With DFT (PBE), we obtain for B₁₂PbSn (space group P4/mmm, no. 123) a theoretical density of 5.070 g cm⁻³, a mean nearest-neighbour distance of 1.905 angstrom, a cell length a of 4.210 angstrom, a unit-cell parameter c of 8.420 angstrom and an avg. NN distance at the Sn site (24 neighbors) of 3.093 angstrom.
With DFT (PBEsol), we obtain for In₃Sc₂YN₆ (space group I4mm, no. 107) a theoretical density of 6.760 g cm⁻³, a mean nearest-neighbour distance of 2.262 angstrom, a cell length a of 4.644 angstrom and a unit-cell parameter c of 27.67 angstrom.
Calculations on MoTiSr₂O₆ (space group P4/mmm, no. 123) with DFT (PBEsol) yield a theoretical density of 5.733 g cm⁻³, a mean nearest-neighbour distance of 2.102 angstrom, a cell length a of 3.904 angstrom, a unit-cell parameter c of 7.889 angstrom and an avg. NN distance at the Sr site (12 neighbors) of 2.771 angstrom.
With DFT (PBE), we obtain for Al₂ZnPdBe₂ (space group Pm, no. 6) a theoretical density of 4.642 g cm⁻³, a mean nearest-neighbour distance of 2.344 angstrom, a cell length a of 5.702 angstrom, a unit-cell edge length b of 5.220 angstrom, a unit-cell parameter c of 6.454 angstrom and a lattice angle β of the conventional cell of 114.8 °.
Calculations on ordered Sb₂Al₀.₅Ga₀.₅N₃ (space group Cm, no. 8) with DFT (r2SCAN) yield a theoretical density of 4.926 g cm⁻³, a mean nearest-neighbour distance of 1.972 angstrom, a cell length a of 14.50 angstrom, a unit-cell edge length b of 3.243 angstrom, a unit-cell parameter c of 9.952 angstrom and a lattice angle β of the conventional cell of 105.8 °.
Calculations on CdS (space group P63/mmc) with PBE+D3(BJ) yield a theoretical density of 5.900 g cm⁻³, a mean nearest-neighbour distance of 2.730 angstrom, a cell length a of 3.824 angstrom, a unit-cell parameter c of 6.422 angstrom and a minimum Cd–neighbor distance d_min of 2.730 angstrom. In experiments on CdS (greenockite, P63mc), the density is 4.9 g/cm³ (298 K, specific gravity).
With DFT (PBEsol), we obtain for Pd₆FeMn (space group Fm3̄m, no. 225) ((001) biaxial strain, ε = -1.5%) a theoretical density of 11.07 g cm⁻³, a mean nearest-neighbour distance of 2.678 angstrom, a minimum distance from Pd to its nearest neighbors of 2.678 angstrom, a longest Pd bond length in the first coordination shell of 2.725 angstrom and a lattice strain perpendicular to the (001) planes of 1.912 %.
With PBE+D3(BJ), we obtain for PtCdCl₆ (space group R3̄m, no. 166) a theoretical density of 3.702 g cm⁻³, a mean nearest-neighbour distance of 2.382 angstrom, a cell length a of 11.03 angstrom, a unit-cell parameter c of 6.646 angstrom and a mean first-shell distance at the Cl site of 2.340 angstrom.